We ran PET-OMAD-S (machine-learned potential) on a neutral Hf vacancy in HfZr in P-6m2 (36-atom cell, Zr-rich) and found that its defect formation energy is 2.19 eV.